Within vdW-DF2, ordered Mg0.25Hg0.25Zn0.5Te0.25Se0.75 (space group P1) (remark: doubtful: it includes the strain energy of another functional's geometry) is found to have an energy of mixing from MgHgZn2Te4 and MgHgZn2Se4 in the I-4 structure of 8.545 meV/atom.